At the DFT (PBEsol) level, P replacing Al at the Σ3 (112) symmetric tilt boundary about [1-10] in Cu3Au-type Al3Sc (one impurity atom per 1.64 nm²) (remark: not checked against measurements) shows a segregation energy from a substitutional site in bulk Al3Sc (negative if bound) (most stable site) of -1.10 eV.
According to DFT (r2SCAN), H-decorated O vacancy near the interface of amorphous HfO2 on amorphous InGa3Zn2O8 (1.0 Å from interface 1 on the amorphous HfO2 side) (remark: one site in one model; the passivant doesn't stay bonded at the defect; this method missed its lab check) has a O-H bond length (charge state +3) of 0.984 Å, a harmonic O-H stretch wavenumber (charge state +3) of 3386 cm-1, an anharmonic O-H stretch wavenumber (charge state +3) of 3110 cm-1, a harmonic O-D stretch wavenumber (charge state +3) of 2465 cm-1 and an anharmonic O-D stretch wavenumber (charge state +3) of 2320 cm-1.
At the r2SCAN ΔSCF on r2SCAN+rVV10 geometries level, a Ti atom (in C6H18N3Ti; bonded to 3 N, and to Si of the surface) of the adsorbed product of the step Si-H* + Ti(NMe2)4 → Si-Ti(NMe2)3* + HNMe2 on H-terminated Si(100)-(2×1) (one H per dimer atom) (surface coverage 0.85 nm⁻²) (remark: not checked against measurements; the product may have lower forms; less sure for a transition metal in a compound) shows a core-level Ti 2p3/2 binding-energy shift (relative to Ti bonded to 4 N in gaseous Ti(NMe2)4) of -0.29 eV, an initial-state part of the Ti 2p3/2 shift (relative to Ti bonded to 4 N in gaseous Ti(NMe2)4) of 1.23 eV and a final-state (screening) part of the Ti 2p3/2 shift (relative to Ti bonded to 4 N in gaseous Ti(NMe2)4) of -1.52 eV.
According to optB88-vdW//r2SCAN+rVV10, the reaction O-H* + Mo(NMe2)4 → O-Mo(NMe2)3* + HNMe2 (Mo(NMe2)4 = tetrakis(dimethylamido)molybdenum) on hydroxylated monoclinic ZrO2(-111) with 4.5 bridging OH nm⁻² (1.33 nm² supercell) (remark: r2SCAN+rVV10 missed its lab check on barriers; a lower path may exist; its electronic state is in doubt) has a transition-state energy (relative to the separated reactants) of -0.93 eV.